BaSrCdLaTe4 (P2/m) / r2SCAN / average nearest-neighbor distance at the 6-coordinate Cd site 3.171 Å
CdFe2O4 (cadmium iron oxide) (Imma), on the lattice of MgFe2O4 / HSE06 / average nearest-neighbor distance at the 6-coordinate Cd site 2.168 Å
CdV2S6 (C2/m) / rev-vdW-DF2 / average nearest-neighbor distance at the 6-coordinate Cd site 2.707 Å
Cd3Se2Te (P2/m) / r2SCAN / average nearest-neighbor distance at the 6-coordinate Cd site 2.923 Å